Ni₂B (Fm3̄m, No. 225), V_{Ni}×, supercell of 24 atoms
functional: GGA-PBEsol
near-Fermi-level density of states (DOS, window half-width ≈ 0.4 eV): 0.354 states/eV per atom

Bi₂FeZr₃Sc₃ (P6̄2m, No. 189), V_{Sc}×, supercell of 27 atoms
functional: r2SCAN meta-GGA
near-Fermi-level density of states (DOS, window half-width ≈ 0.4 eV): 0.936 states/eV per atom

Rh8Pt3 (C2/m)
functional: HSEsol
near-Fermi-level density of states (DOS, window half-width ≈ 0.4 eV): 1.044 states/eV per atom

Sc₂C (P3̄m1, No. 164), Ta_{Sc}, on 1 of 18 sublattice sites
functional: HISS
near-Fermi-level density of states (DOS, window half-width ≈ 0.4 eV): 0.540 states/eV per atom

Ga₈Ru₃Y₃ (C2/m, No. 12), Sc_{Y} (16-fold site), on 1 of 6 sublattice sites
functional: DFT-LDA
near-Fermi-level density of states (DOS, window half-width ≈ 0.4 eV): 0.542 states/eV per atom

ZnRh₃Ca₂ (R3̄m, No. 166)
functional: r2SCAN meta-GGA
near-Fermi-level density of states (DOS, window half-width ≈ 0.4 eV): 0.800 states/eV per atom

CoRuMoSi₃ (R3m, No. 160), W_{Mo} (4-fold site), on 1 of 6 sublattice sites
functional: HSEsol
near-Fermi-level density of states (DOS, window half-width ≈ 0.4 eV): 0.249 states/eV per atom

GaCu₂AgS₄ (Pmn2₁, No. 31)
functional: r2SCAN+SOC
near-Fermi-level density of states (DOS, window half-width ≈ 0.4 eV): 0.661 states/eV per atom

Si₈Ge₅Sn₃ (P1, No. 1), V_{Ge}× (site 2 of 5), supercell of 32 atoms
functional: BEEF-vdW
near-Fermi-level density of states (DOS, window half-width ≈ 0.4 eV): 0.191 states/eV per atom

IrSc₂O₆ (P4₂/mnm, No. 136)
functional: r2SCAN meta-GGA
near-Fermi-level density of states (DOS, window half-width ≈ 0.4 eV): 0.586 states/eV per atom

Rh2Cu2Zn3 (R-3m), Ru substituting for Rh, 25% Ru
functional: r2SCAN meta-GGA
near-Fermi-level density of states (DOS, window half-width ≈ 0.4 eV): 0.576 states/eV per atom

Al₂Co₃Ta (P4/mmm, No. 123)
functional: GGA-PBEsol
near-Fermi-level density of states (DOS, window half-width ≈ 0.4 eV): 0.577 states/eV per atom

Ba3Mg2Al7 (R-3m), Cd substituting for Al (6-fold site), 1 in 28
functional: HSE06 hybrid DFT
near-Fermi-level density of states (DOS, window half-width ≈ 0.4 eV): 0.398 states/eV per atom

GaIr₃Y₂ (R3̄m, No. 166), Al_{Ga}, on 1 of 4 sublattice sites
functional: vdW-DF-cx
near-Fermi-level density of states (DOS, window half-width ≈ 0.4 eV): 0.628 states/eV per atom

Cd₂Cu₄Si₂Te₇Se (P1, No. 1)
functional: r2SCAN meta-GGA
near-Fermi-level density of states (DOS, window half-width ≈ 0.4 eV): 0.230 states/eV per atom
enthalpy of mixing ΔH_mix from the Aem2 end members Cu₂CdSiTe₄ and Cu₂CdSiSe₄: 6.404 meV per atom

IrZnGa4 (I4/mcm), neutral H interstitial, 24-atom cell
functional: TM
near-Fermi-level density of states (DOS, window half-width ≈ 0.4 eV): 0.365 states/eV per atom